Task: estimate the DFT-HSE06 result for Fe3Co3Pt2 (space group Fmmm) (remark: doubtful: it relaxed to a cell whose proportions differ from the given one's by over 8%).
Answer: E_form -0.4 eV atom⁻¹

Task: estimate the DFT-PBEsol result for Ca3MgS4 (space group Cmmm).
Answer: E_form -2.0 eV atom⁻¹